DFT results

[DFT (LDA)] Nb2Cr3Mo (R-3m), +1% biaxial strain in the (0001) plane: calculated bandgap = 0.0 eV
[DFT-HSE06] MgPd3Pt2 (P-3m1): wavenumber of the lowest-lying optical phonon at the Brillouin zone centre (negative if imaginary) = 80.62 cm-1
[BEEF-vdW] LaAu2Pt3 (Cmmm): density of electronic states g(E) within roughly 0.2 eV on either side of the Fermi level = 0.509 states/eV per atom
[LDA (VWN)] ScNb2Mn3 (P4/mmm): net magnetization = 0.4 Bohr magnetons per atom
[DFT-r2SCAN] VSe (P63/mmc), under biaxial strain of -0.8% in the (0001) plane (remark: not the ground state): unit cell dimension a = 3.759 Å, c = 6.238 Å, crystallographic density Dx = 5.654 g/cm^3, mean nearest-neighbour (NN) spacing = 2.672 Å, minimum distance from V to its nearest neighbors = 2.672 Å, distance from vanadium to the furthest atom in its first coordination sphere = 3.119 Å; vs experiment: unstrained VSe (hexagonal, P63/mmc): a = 3.587, c = 5.989 Å
[PET-MAD-S 1.6 (machine-learned potential)] InNbF6 (Fm-3m) (remark: without LO-TO splitting): highest-frequency Γ mode without LO–TO splitting = 666 cm-1
[DFT-PBEsol] Mg2IrSi2 (P4/mbm): wavenumber of the lowest-lying optical phonon at the Brillouin zone centre (negative if imaginary) = 54.49 cm-1
[AM05] BaAuCuZn (R3m): density of electronic states g(E) within roughly 0.2 eV on either side of the Fermi level = 0.499 states/eV per atom, average Fermi velocity = 6.034 10⁵ m/s
[DFT-HSE06] MnNi3Ga2 (P-3m1): net magnetization = 1.0 Bohr magnetons per atom
[DFT-HSE06] Hg2Zn3S4Se (R3m): calculated minimum direct band gap = 1.312 eV
[DFT-HSE06] BeZnSTe (R3m): calculated bandgap = 1.8 eV
[SevenNet-l3i5+D3(BJ) (machine-learned potential)] CdSbO2F (P21/m): ΔHf = -1.6 eV/atom